When Cu4P3Se4 in P-1 is calculated with r²SCAN, the Cu root mean square displacement (1D RMSD) at 0 K is 0.057 angstrom, the P root mean square displacement (1D RMSD) at 0 K is 0.048 angstrom and the Se root mean square displacement (1D RMSD) at 0 K is 0.044 angstrom.
When MnCuO3 in P-1 (absolute temperature 600 K) is calculated with r2SCAN+U, the cubic anharmonic force as a percentage of the harmonic force at classical thermal displacements is 20, the 4ph percentage of the scattering rate of heat-carrying modes is 12 and the percentage contribution of tunneling to thermal conductivity is 7.
We ran r2SCAN + SOC on electrons in MgZn7Se8 in F-43m and found that its Seebeck coefficient S at T = 600 K and doping concentration 1e+18 cm⁻³ is -330 uV/K, its Seebeck coefficient S at T = 600 K and doping concentration 1e+19 cm⁻³ is -151 uV/K and its Seebeck coefficient S at T = 600 K and doping concentration 1e+20 cm⁻³ is -46 uV/K.
We ran r²SCAN on YWN3 in C2/c (at 300 K) and found that its lattice thermal conductivity along the a axis is 6.2 W/m-K, its lattice thermal conductivity along the b axis is 4.9 W/m-K and its κ_lat (c axis) is 10 W/m-K.
We ran HSE on ZnInAlTe2Se2 in P1 and found that its ε_inf is 7.02, its refr. index is 2.65, its linear birefringence is 0.060, its normal-incidence reflectance below the band gap is 0.204 and its αe is 31.8 Å³ per formula unit.
We ran r²SCAN on AlAgSiS4 in I-4 and found that its F_vib(50 K) is 48 meV atom⁻¹, its F_vib(100 K) is 45 meV atom⁻¹, its F_vib(200 K) is 30 meV atom⁻¹, its F_vib(298 K) is 5 meV atom⁻¹, its F_vib(600 K) is -108 meV atom⁻¹ and its F_vib(1000 K) is -316 meV atom⁻¹.
When electrons as charge carriers in AlLiNa2P2 in Cmce is calculated with r2SCAN + SOC, the Seebeck coefficient S at T = 900 K and doping concentration 1e+18 cm⁻³ is -687 uV/K, the Seebeck coefficient S at T = 900 K and doping concentration 1e+19 cm⁻³ is -489 uV/K, the Seebeck coefficient S at T = 900 K and doping concentration 1e+20 cm⁻³ is -293 uV/K and the Seebeck coefficient S at T = 900 K and doping concentration 1e+21 cm⁻³ is -119 uV/K.
We ran HSE06 + SOC on ScAlCO in R-3m and found that its intrinsic S at 600 K is -97 uV/K and its intrinsic S at 900 K is -74 uV/K.